Relaxed structures from a DFT study of the reaction GeH3Cl(g) → GeH3* + Cl* (dissociative adsorption; GeH3 goes to the Ge rest atom and Cl to the Ge adatom) at an adatom and the nearest rest atom (bare Ge and bare Ge) on clean Ge(111)-2×2 with adatoms

They can include metastable forms and reference structures, such as a clean host or a free molecule. Learned potentials proposed many of the starting structures, and made any amorphous part.

A slab (ClGe100H15), relaxed in r2SCAN+rVV10 with the first 36 atoms held:
116
Lattice="13.8573 0 0 6.9286 12.0007 0 0 0 30" pbc="T T F"
H 0 0 6
H 6.929 0 6
H 3.464 2 6
H 10.393 2 6
H 6.929 4 6
H 13.857 4 6
H 3.464 6 6
H 10.393 6 6
H 6.929 8.001 6
H 13.857 8.001 6
H 10.393 10.001 6
H 17.322 10.001 6
Ge 0 0 7.54
Ge 6.929 0 7.54
Ge 3.464 2 7.54
Ge 10.393 2 7.54
Ge 6.929 4 7.54
Ge 13.857 4 7.54
Ge 3.464 6 7.54
Ge 10.393 6 7.54
Ge 6.929 8.001 7.54
Ge 13.857 8.001 7.54
Ge 10.393 10.001 7.54
Ge 17.322 10.001 7.54
Ge 2.309 0 8.357
Ge 9.238 0 8.357
Ge 5.774 2 8.357
Ge 12.703 2 8.357
Ge 2.309 4 8.357
Ge 9.238 4 8.357
Ge 5.774 6 8.357
Ge 12.703 6 8.357
Ge 9.238 8.001 8.357
Ge 16.167 8.001 8.357
Ge 5.774 10.001 8.357
Ge 12.703 10.001 8.357
Ge 2.305 0.009 10.808
Ge 5.774 1.999 10.76
Ge 12.711 2.001 10.807
Ge 2.305 3.993 10.807
Ge 9.233 4.009 10.808
Ge 5.783 6.001 10.807
Ge 12.702 6.001 10.76
Ge 9.233 7.994 10.807
Ge 16.162 8.01 10.808
Ge 5.774 10.001 10.76
Ge 12.711 10.001 10.808
Ge 16.162 11.994 10.808
Ge 4.63 0.019 11.597
Ge 8.061 2 11.596
Ge 4.631 3.979 11.594
Ge 11.559 4.02 11.596
Ge 14.99 6 11.594
Ge 4.631 8.019 11.594
Ge 11.559 7.98 11.595
Ge 8.061 10.001 11.597
Ge 18.489 11.981 11.594
Ge 1.155 2 11.67
Ge 8.084 6.001 11.67
Ge 15.012 10.001 11.67
Ge 4.661 0.075 14.048
Ge 7.996 2.001 14.047
Ge 4.663 3.925 14.045
Ge 11.589 4.076 14.047
Ge 14.926 6.001 14.045
Ge 11.589 7.927 14.045
Ge 4.662 8.075 14.045
Ge 7.997 10.003 14.048
Ge 18.521 11.929 14.044
Ge 15.011 2.002 14.146
Ge 8.083 6.004 14.146
Ge 15.009 10.007 14.145
Ge 10.393 1.999 14.473
Ge 3.465 5.998 14.468
Ge 10.393 9.999 14.476
Ge 0.004 0.008 15.005
Ge 3.456 2 15.002
Ge 6.934 4.008 15.001
Ge 13.86 3.995 15.003
Ge 10.386 6.001 15.004
Ge 6.932 7.996 15.003
Ge 13.861 8.008 14.996
Ge 17.314 10.002 14.995
Ge 13.859 11.998 15.01
Ge 10.395 2.021 16.864
Ge 17.324 6.009 16.86
Ge 10.394 10.018 16.868
Ge 6.846 0.154 17.514
Ge 3.636 2.011 17.503
Ge 6.84 3.859 17.502
Ge 13.773 4.154 17.507
Ge 10.56 6.011 17.507
Ge 13.769 7.863 17.495
Ge 6.845 8.154 17.507
Ge 17.49 10.014 17.492
Ge 20.699 11.864 17.508
Ge 9.293 0.102 18.018
Ge 12.596 2.008 18.032
Ge 9.288 3.917 18.031
Ge 16.221 4.099 18.025
Ge 5.67 6.005 18.025
Ge 16.22 7.916 18.004
Ge 9.294 8.103 18.03
Ge 12.601 10.008 18.029
Ge 9.292 11.92 18.032
Ge 5.774 2.008 18.77
Ge 12.705 6.011 18.76
Ge 19.626 10.006 18.761
Ge 10.385 1.996 19.459
Ge 17.322 6.006 19.453
Ge 10.403 10.007 19.464
H 14.386 8.729 20.639
H 16.591 9.971 20.742
Cl 14.183 11.607 21.346
Ge 15.246 9.721 21.407
H 15.386 9.349 22.874

A slab (ClGe100H15), relaxed in r2SCAN+rVV10 with the first 36 atoms held:
116
Lattice="13.8573 0 0 6.9286 12.0007 0 0 0 30" pbc="T T F"
H 0 0 6
H 6.929 0 6
H 3.464 2 6
H 10.393 2 6
H 6.929 4 6
H 13.857 4 6
H 3.464 6 6
H 10.393 6 6
H 6.929 8.001 6
H 13.857 8.001 6
H 10.393 10.001 6
H 17.322 10.001 6
Ge 0 0 7.54
Ge 6.929 0 7.54
Ge 3.464 2 7.54
Ge 10.393 2 7.54
Ge 6.929 4 7.54
Ge 13.857 4 7.54
Ge 3.464 6 7.54
Ge 10.393 6 7.54
Ge 6.929 8.001 7.54
Ge 13.857 8.001 7.54
Ge 10.393 10.001 7.54
Ge 17.322 10.001 7.54
Ge 2.309 0 8.357
Ge 9.238 0 8.357
Ge 5.774 2 8.357
Ge 12.703 2 8.357
Ge 2.309 4 8.357
Ge 9.238 4 8.357
Ge 5.774 6 8.357
Ge 12.703 6 8.357
Ge 9.238 8.001 8.357
Ge 16.167 8.001 8.357
Ge 5.774 10.001 8.357
Ge 12.703 10.001 8.357
Ge 2.307 0.008 10.808
Ge 5.777 2.001 10.76
Ge 12.713 2.001 10.808
Ge 2.307 3.993 10.808
Ge 9.236 4.009 10.807
Ge 5.785 6.001 10.808
Ge 12.705 6.001 10.76
Ge 9.236 7.993 10.808
Ge 16.165 8.009 10.808
Ge 5.777 10.001 10.76
Ge 12.713 10.001 10.808
Ge 16.165 11.994 10.808
Ge 4.633 0.02 11.595
Ge 8.064 2.001 11.596
Ge 4.633 3.98 11.597
Ge 11.562 4.021 11.597
Ge 14.992 6 11.598
Ge 4.634 8.02 11.598
Ge 11.562 7.98 11.598
Ge 8.064 10 11.598
Ge 18.491 11.979 11.597
Ge 1.156 2 11.669
Ge 8.086 6 11.67
Ge 15.015 10 11.668
Ge 4.663 0.075 14.045
Ge 8.005 2.003 14.045
Ge 4.665 3.926 14.047
Ge 11.592 4.075 14.047
Ge 14.931 6.001 14.049
Ge 11.592 7.925 14.05
Ge 4.663 8.075 14.05
Ge 18.522 11.927 14.046
Ge 1.155 2.002 14.144
Ge 8.086 6.001 14.146
Ge 8.002 10.002 14.05
Ge 15.015 10.001 14.143
Ge 10.4 1.998 14.481
Ge 3.469 5.998 14.479
Ge 10.398 9.999 14.479
Ge 0.006 0.008 15.003
Ge 3.458 2 14.999
Ge 6.937 4.007 15.003
Ge 13.863 3.994 15.003
Ge 10.387 5.999 15.008
Ge 6.935 7.994 15.004
Ge 13.865 8.008 15.003
Ge 17.316 10.001 15.004
Ge 13.864 11.996 14.993
Ge 10.39 2.02 16.867
Ge 17.316 6.019 16.871
Ge 10.386 10.015 16.872
Ge 6.846 0.152 17.489
Ge 3.63 2.008 17.5
Ge 6.844 3.864 17.504
Ge 13.774 4.149 17.507
Ge 10.56 6.004 17.511
Ge 13.77 7.862 17.505
Ge 6.844 8.152 17.506
Ge 17.487 10.013 17.507
Ge 20.697 11.863 17.506
Ge 9.29 0.105 18.023
Ge 12.593 2.005 18.028
Ge 9.287 3.912 18.042
Ge 16.221 4.098 18.026
Ge 5.668 6.005 18.029
Ge 16.217 7.919 18.035
Ge 9.292 8.097 18.029
Ge 12.598 10.009 18.025
Ge 9.286 11.92 18.032
Ge 5.774 2.004 18.747
Ge 12.705 6.004 18.762
Ge 19.63 10.005 18.762
Ge 10.369 1.998 19.474
Ge 3.468 6.001 19.465
Ge 10.391 10.007 19.463
H 14.412 11.35 20.53
H 5.557 0.277 21.878
Ge 13.965 11.937 21.859
Cl 8.111 1.803 22.09
H 14.386 11.076 23.04
